Calculated properties

DFT-r2SCAN predicts that an In atom (neighbours O at 2.11, 2.14, 2.16, 2.26, 2.27 and 2.35 Å; nearest metal Zn at 3.00 Å; 5.82 Å from the defect) at an O vacancy holding one H (charge 0; as H on metal; the missing O was bonded to 1 Ga and 2 Zn; nearest metals Zn at 1.6 Å, Zn at 1.8 Å, Ga at 2.2 Å, Zn at 3.3 Å and Ga at 3.3 Å) in reduced-density amorphous InGaZnO4 (ρ = 5.53 g cm⁻³) (remark: a learned potential made the glass; this form is never the stable one in HSE06) has an atomic s spin population ρs in the PAW sphere of 0.002 electrons, a p component of the local spin magnetization in the PAW sphere of 0.001 electrons and a spin-up minus spin-down d occupation in the atom's PAW sphere of 0.001 electrons.